First-principles data

| Compound | Symmetry | Method | Remark | Energy relative to the composition-weighted average of InN and AlN in their P63mc forms [meV/atom] |
|---|---|---|---|---|
| Al3In5N8 | Cm, monoclinic | PET-OMat-S (machine-learned potential) | - | 48.09 |
| AlInN2 | Pmc2_1, orthorhombic | DFT-r2SCAN | - | 40.26 |
| AlIn3N4 | P63mc | DFT-PBEsol | - | 23.41 |
| Al7InN8 | P3m1, trigonal | PBE+D3(BJ) | doubtful: it includes the strain energy of another functional's geometry | 37.08 |